InAlO3 (C2/m) | AM05 | average electron effective mass: 0.24 m_0
BaPbZrSnO6 (Pmm2) | LDA | average electron effective mass: 0.47 m_0
ordered In0.5Al0.5P (P3m1) | TPSS | average electron effective mass: 0.36 m_0
Y3GaO6 (R3) | GGA-PBE | average electron effective mass: 0.46 m_0
Ag3TaS2Te2 (Cmm2) | LDA | average electron effective mass: 0.98 m_0
Bi2SSeTe, nanosheet | GGA-PBE | average electron effective mass: 0.10 m_0
ScNbCo2Sb2 (R3m) | GGA-PBE | average electron effective mass: 1.76 m_0
GeBi2Te4 (R-3m), sheet, 2 layers | rev-vdW-DF2 | average electron effective mass: 0.10 m_0
ordered ZnSe0.5Te0.5 (P3m1) | TPSS | average electron effective mass: 0.10 m_0
AlInGa2S6 (R3) | rSCAN | average electron effective mass: 0.15 m_0
ordered SnSe0.375S0.625 (Cm) | r²SCAN | average electron effective mass: 0.22 m_0
HfZrTi6O16 (P1) | GFN1-xTB (tight binding) (remark: doubtful) | average electron effective mass: 3.93 m_0
Ti2SnO6 (C222) | r²SCAN | average electron effective mass: 1.40 m_0
Rb2SnBr2I4 (Imm2) | GGA-PBE | average electron effective mass: 0.26 m_0
Ca4SiI4 (P-43m) | LDA | average electron effective mass: 0.18 m_0
In2GaAl3N6 (P31m) | r²SCAN | average electron effective mass: 0.20 m_0
MoW3Se6Te2, nanosheet | r²SCAN | average electron effective mass: 0.42 m_0
CuInW2O8 (C2/c) | r²SCAN | average electron effective mass: 1.55 m_0
GeBiSbTe4 (R3m), nanosheet, layer count 1 | rev-vdW-DF2 | average electron effective mass: 0.10 m_0
Ba2Sc4HfZrO12 (Pm) | GGA-PBEsol | average electron effective mass: 1.38 m_0
2H-WTe2 (P63/mmc) | SCAN | average electron effective mass: 0.41 m_0
MgZn4S4Se (R3m) | GGA-PBE | average electron effective mass: 0.17 m_0
NaLiTa2O6 (R3) | LDA (remark: doubtful) | average electron effective mass: 0.87 m_0
MoSeTe (P63mc) | r2SCAN+rVV10 | average electron effective mass: 0.55 m_0